Computed values

With r2SCAN meta-GGA, we obtain for Hg2INaO2 in P6_222, No. 180 a phonon cut-off frequency ν_max of 629 1/cm, a highest zone-center longitudinal optical phonon frequency of 629 1/cm, a phonon band center of 200 1/cm, a Debye temperature ΘD based on the mean phonon frequency ⟨ω⟩ of 384 K, a largest gap in the phonon spectrum of 114 1/cm and an E_ZPE of 37.2 meV atom⁻¹.
Calculations on picromerite (K2Mg(SO4)2·6H2O) with HSE06 hybrid DFT yield a high-frequency relative permittivity of 2.13, a refractive index (RI) of 1.46, a birefringence δ of 0.016, a reflectance in the transparent region below the gap of 0.035 and an electronic dipole polarizability of 21.2 Å³ per formula unit. Experimentally, K2Mg(SO4)2·6H2O (P21/c) has a refractive index of 1.4629 (picromerite, at 589 nm, anisotropic crystal) and a size of the birefringence of 0.015 (picromerite).
With r2SCAN+SOC, we obtain for holes in Al2CaGe2O8 in P-3, No. 147 (remark: The holes are so heavy that they may hop rather than move in bands, which the calculation assumes) a maximum power factor divided by relaxation time at room temperature of 7.8 ×10¹⁰ W/(m K² s), a maximum power factor divided by relaxation time at 600 K of 8.3 ×10¹⁰ W/(m K² s) and a maximum power factor divided by relaxation time at 900 K of 9.8 ×10¹⁰ W/(m K² s).
With r2SCAN meta-GGA, we obtain for BaTiTeO6 in P-31c (at 600 K) a median free path of the heat carriers of 9.3 nm, a median group velocity of heat-carrying phonons of 2.6 km s⁻¹ and a median lifetime of heat-carrying phonons of 4.2 ps.
Calculations on BrGd3S8Si2 in C2/c, No. 15 with r2SCAN meta-GGA (remark: has imaginary modes) yield a wavenumber of the most imaginary phonon mode of -16 1/cm, a phonon cut-off frequency ν_max of 576 1/cm and a highest zone-center longitudinal optical phonon frequency of 575 1/cm.
Calculations on BaO12Sr2Y6 in P-6, No. 174 (for T = 600 K) with r2SCAN meta-GGA yield an a-axis lattice thermal conductivity of a single 100 nm grain of 1.2 W m-1 K-1, a κL ∥ b (within one 100 nm grain) of 1.2 W m-1 K-1 and a phonon thermal conductivity in the c direction inside one 100 nm grain of 2.4 W m-1 K-1.
With r2SCAN+SOC, we obtain for holes in Ag2MgGeS4 in Pmn21 a Seebeck coefficient at 600 K and a carrier concentration of 1e+18 cm⁻³ of 684 μV/K, a Seebeck coefficient at 600 K and a carrier concentration of 1e+19 cm⁻³ of 486 μV/K, a Seebeck coefficient at 600 K and a carrier concentration of 1e+20 cm⁻³ of 293 μV/K and a Seebeck coefficient at 600 K and a carrier concentration of 1e+21 cm⁻³ of 123 μV/K.
Calculations on F11OV4 in P1, No. 1 with r2SCAN+U and HSE06 yield a maximum polar LO phonon wavenumber of 849 1/cm.
Calculations on Ca4NiO6 in R-3c with r2SCAN+U yield a phonon cut-off frequency ν_max of 617 1/cm, a highest zone-center longitudinal optical phonon frequency of 617 1/cm, a phonon band center of 336 1/cm, a Debye temperature ΘD based on the mean phonon frequency ⟨ω⟩ of 645 K, a largest gap in the phonon spectrum of 0 1/cm and an E_ZPE of 62.6 meV atom⁻¹.
With r2SCAN+SOC, we obtain for holes in GaInO5Sn in P2/m, No. 10 (remark: The holes are so heavy that they may hop rather than move in bands, which the calculation assumes) a maximum power factor divided by relaxation time at room temperature of 7.8 ×10¹⁰ W/(m K² s), a maximum power factor divided by relaxation time at 600 K of 13 ×10¹⁰ W/(m K² s) and a maximum power factor divided by relaxation time at 900 K of 14 ×10¹⁰ W/(m K² s).
Calculations on BeCdP4Si2 in I-4, No. 82 (for T = 600 K) with r2SCAN meta-GGA yield a phonon thermal conductivity (κph) of 8.8 W m-1 K-1, an isotopically pure lattice thermal conductivity of 9.0 W m-1 K-1, a lattice thermal conductivity κL for 100 nm grains of 4.7 W m-1 K-1, a lattice thermal diffusivity of 4.3 mm²/s, a CV/V of 2.07 MJ/(m³ K) and a specific-heat-weighted anharmonic phonon linewidth in percent of frequency of 1.1.
Calculations on negative charge carriers (e⁻) in CuP3Si2 in Cc, No. 9 with r2SCAN+SOC (remark: The undoped crystal's own electrons and holes change the coefficient by 10 μV/K or more up to 10¹⁸ per cm³ at 600 K and up to 10¹⁹ at 900 K, and the second set's often at heavier doping and lower temperature too. Those values hang on the gap, and on giving electrons and holes the same relaxation time. r2SCAN usually makes a gap too narrow. HSE06 gives these bands a gap of 0.98 eV) yield a maximum power factor divided by relaxation time at room temperature with a Seebeck coefficient magnitude of at least 100 μV/K of 9.6 ×10¹⁰ W/(m K² s).
With HSE06+SOC, we obtain for TlInS2-III in P63/mmc a σ/τ (undoped, 600 K) of 0.0023 ×10¹⁸ per Ω m s and a σ/τ (undoped, 900 K) of 0.054 ×10¹⁸ per Ω m s.
With r2SCAN meta-GGA, we obtain for NbO2 in P2_1/c, No. 14 a phonon free energy Fph(50 K) of 69 meV atom⁻¹, a phonon free energy Fph(100 K) of 68 meV atom⁻¹, a phonon free energy Fph(200 K) of 61 meV atom⁻¹, a phonon free energy Fph(298 K) of 48 meV atom⁻¹, a phonon free energy Fph(600 K) of -30 meV atom⁻¹ and a phonon free energy Fph(1000 K) of -188 meV atom⁻¹.
Calculations on ordered Mg0.5Cd0.5S in P-4m2, No. 115 (for T = 300 K) with r2SCAN meta-GGA yield an a-axis lattice thermal conductivity of a single 100 nm grain of 5.8 W m-1 K-1, a κL ∥ b (within one 100 nm grain) of 5.8 W m-1 K-1 and a phonon thermal conductivity in the c direction inside one 100 nm grain of 2.0 W m-1 K-1.
Calculations on O2RbSc in R-3m, No. 166 (for T = 300 K) with r2SCAN meta-GGA yield a median free path of the heat carriers of 17 nm, a median group velocity of heat-carrying phonons of 3.4 km s⁻¹ and a median lifetime of heat-carrying phonons of 6.2 ps.
With r2SCAN+SOC, we obtain for electrons in Ba2CaSnSe4 in P2/m a Seebeck coefficient at 600 K and a carrier concentration of 1e+18 cm⁻³ of -598 μV/K, a Seebeck coefficient at 600 K and a carrier concentration of 1e+19 cm⁻³ of -401 μV/K, a Seebeck coefficient at 600 K and a carrier concentration of 1e+20 cm⁻³ of -214 μV/K and a Seebeck coefficient at 600 K and a carrier concentration of 1e+21 cm⁻³ of -76 μV/K.
With r2SCAN+U, we obtain for Ba4FeO8Ru in Cmmm, No. 65 an atomic volume of 15.5 Å3/atom.
With r2SCAN+U, we obtain for Sr3FeScO6 in R-3c (at 300 K) a frequency at 50% cumulative lattice thermal conductivity for 100 nm grains of 99 1/cm and a frequency at 90% cumulative lattice thermal conductivity for 100 nm grains of 335 1/cm.
With r2SCAN+rVV10, we obtain for Bi4Ce3Pt3 in I-43d, No. 220 (for T = 300 K) a median free path of the heat carriers of 44 nm, a median group velocity of heat-carrying phonons of 1.6 km s⁻¹ and a median lifetime of heat-carrying phonons of 19 ps.
Calculations on GeO9Rb2Si3 in P6_3/m, No. 176 with r2SCAN meta-GGA yield a square root of the c-axis mean-square displacement (MSD) of Rb at 298 K of 0.105 angstrom, an rms displacement of Rb perpendicular to c at 298 K of 0.108 angstrom, a square root of the c-axis mean-square displacement (MSD) of Ge at 298 K of 0.054 angstrom, an rms displacement of Ge perpendicular to c at 298 K of 0.064 angstrom, a square root of the c-axis mean-square displacement (MSD) of Si at 298 K of 0.064 angstrom and an rms displacement of Si perpendicular to c at 298 K of 0.062 angstrom.
Calculations on ε-InSe in P-6m2 with r2SCAN+rVV10 yield a single-axis rms displacement u_rms (In, 0 K) of 0.043 angstrom and a single-axis rms displacement u_rms (Se, 0 K) of 0.045 angstrom.
With r2SCAN and r2SCAN+rVV10, we obtain for (H3O)Al(H5O2)F5·2H2O in Pc, No. 7 a total (electronic + ionic) dielectric constant of 8.4.
With r2SCAN meta-GGA, we obtain for Cd2OSe in I-42d, No. 122 a single-axis rms displacement u_rms (Cd, 298 K) of 0.127 angstrom, a single-axis rms displacement u_rms (O, 298 K) of 0.106 angstrom and a single-axis rms displacement u_rms (Se, 298 K) of 0.120 angstrom.
With r2SCAN+SOC, we obtain for B2O4Pd in I-42d, No. 122 (remark: The undoped crystal's own electrons and holes change the coefficient by 10 μV/K or more up to 10¹⁹ per cm³ at 900 K, and the second set's often at heavier doping and lower temperature too. Those values hang on the gap, and on giving electrons and holes the same relaxation time. r2SCAN usually makes a gap too narrow. HSE06 gives these bands a gap of 2.92 eV) a S (undoped, 600 K) of -735 μV/K and a S (undoped, 900 K) of -551 μV/K.
With r2SCAN+rVV10, we obtain for Mg5Te4S in P3m1 (at 300 K) a median free path of the heat carriers of 55 nm, a median group velocity of heat-carrying phonons of 1.7 km s⁻¹ and a median lifetime of heat-carrying phonons of 29 ps.
Calculations on double perovskite O6Sr2WZn in P2_1/c, No. 14 with r2SCAN meta-GGA yield a frequency of the strongest IR mode of 600 1/cm, an intensity of the strongest infrared line of 1211 km/mol, a total infrared intensity of 10266 km/mol and a maximum polar LO phonon wavenumber of 749 1/cm.
With r2SCAN meta-GGA, we obtain for B2Ho in P6/mmm, No. 191 a temperature coefficient of resistance (TCR) at room temperature of 0.47 % per K, a resistivity ρ at T = 77 K of 1.4 uOhm cm, a 300 K resistivity of a 8 nm line along the most conductive of the three axes of 26 uOhm cm, a current-weighted carrier mean free path ℓ (300 K) of 9.6 nm, a Drude momentum relaxation time at room temperature of 12 fs and an electronic thermal conductivity from the Wiedemann–Franz law at room temperature of 52 W m-1 K-1.
With r2SCAN+U, we obtain for NaMnSi2O6 in C2/c (at 600 K) a median free path of the heat carriers of 12 nm, a median group velocity of heat-carrying phonons of 3.9 km s⁻¹ and a median lifetime of heat-carrying phonons of 3.0 ps.
Calculations on Ba2BiMgSb in Cmc2_1, No. 36 with r2SCAN and r2SCAN+rVV10 (remark: signs depend on the cell's orientation) yield a linear electro-optic coefficient r23 of 2.21 pm/V, a linear electro-optic coefficient r42 of 1.64 pm/V, a linear electro-optic coefficient r33 of -1.09 pm/V, a linear electro-optic coefficient r13 of 0.75 pm/V and a linear electro-optic coefficient r51 of 0.18 pm/V.
With r2SCAN+SOC, we obtain for electrons in PdSb2S4 in P21/c (remark: The undoped crystal's own electrons and holes change the coefficient by 10 μV/K or more up to 10¹⁹ per cm³ at 900 K, and the second set's often at heavier doping and lower temperature too. Those values hang on the gap, and on giving electrons and holes the same relaxation time. r2SCAN usually makes a gap too narrow. HSE06 gives these bands a gap of 1.40 eV) a Seebeck coefficient at 600 K and a carrier concentration of 1e+18 cm⁻³ of -698 μV/K, a Seebeck coefficient at 600 K and a carrier concentration of 1e+19 cm⁻³ of -507 μV/K, a Seebeck coefficient at 600 K and a carrier concentration of 1e+20 cm⁻³ of -312 μV/K and a Seebeck coefficient at 600 K and a carrier concentration of 1e+21 cm⁻³ of -139 μV/K.
Calculations on O11Sr4Ti4 in Pmm2, No. 25 with r2SCAN+U yield a saturation magnetization of 0.094 T and a P(EF) of 84 %.